First-principles data

formula, case, functional, remark, quadrupole coupling C_Q of ¹⁷O [MHz]
InGaZnO4 in the amorphous phase, "O atom (bonded to 1 Ga and 2 Zn; to 1 Ga and 3 Zn without the defect; 3.01 Å from the defect) at interstitial H (charge +1; as a hydroxyl; nearest metals Ga at 2.3 Å, Zn at 2.4 Å, Zn at 2.6 Å, In at 2.8 Å and In at 2.8 Å)", LAK on r2SCAN geometries, such values missed their lab check; a learned potential made the glass; includes a lasting rearrangement of the glass, 5.04